Computed values

Task: estimate the r2SCAN result for TiFeIr₆ intermetallic [P4/mmm, No. 123].
Answer: resistivity times mean free path along worst axis 12.7 ×10⁻¹⁶ Ω m²

Task: estimate the r2SCAN result for La₃Pd₂Cu intermetallic [P4/mmm, No. 123].
Answer: resistivity times mean free path along worst axis 20.9 ×10⁻¹⁶ Ω m²

Q: What does r2SCAN give for Y3MgSc3Se8 [R-3m]?
A: The resistivity times mean free path along worst axis is 24.4 ×10⁻¹⁶ Ω m².

Q: What does r2SCAN give for the copper germanide CuGe [P6₃/mmc, No. 194]?
A: The resistivity times mean free path along worst axis is 8.74 ×10⁻¹⁶ Ω m².

Q: What does r2SCAN give for the lanthanum palladium platinum germanide LaPd₂PtGe [I4mm, No. 107]?
A: The resistivity times mean free path along worst axis is 18.4 ×10⁻¹⁶ Ω m².

Q: What does r2SCAN+U give for the chromium tantalum oxide Cr₃Ta₈O₂₄ [Pmm2, No. 25]?
A: The resistivity times mean free path along worst axis is 893 ×10⁻¹⁶ Ω m² and the spin polarisation of current is 1 %.

Q: What does r2SCAN give for the titanium tin sulfide Ti₅Sn₃S [P6₃/mcm, No. 193]?
A: The resistivity times mean free path along worst axis is 31.3 ×10⁻¹⁶ Ω m².

Task: estimate the r2SCAN+rVV10 result for the cobalt manganese selenide CoMnSe₄ [P2/m, No. 10].
Answer: resistivity times mean free path along worst axis 34.0 ×10⁻¹⁶ Ω m² and spin polarisation of current 32 %

Task: estimate the r2SCAN result for RuPt₂Au intermetallic [R-3m, No. 166].
Answer: resistivity times mean free path along worst axis 9.90 ×10⁻¹⁶ Ω m²

Q: What does r2SCAN give for the holmium palladium germanide HoPd₂Ge₂ [I4/mmm, No. 139]?
A: The resistivity times mean free path along worst axis is 15.2 ×10⁻¹⁶ Ω m².

Q: What does r2SCAN give for the scandium tin arsenide Sc₅Sn₂As [I4/mcm, No. 140]?
A: The resistivity times mean free path along worst axis is 33.1 ×10⁻¹⁶ Ω m² and the spin polarisation of current is 17 %.

Q: What does r2SCAN give for the zirconium palladium antimonide ZrPdSb [Pnma, No. 62]?
A: The resistivity times mean free path along worst axis is 39.5 ×10⁻¹⁶ Ω m².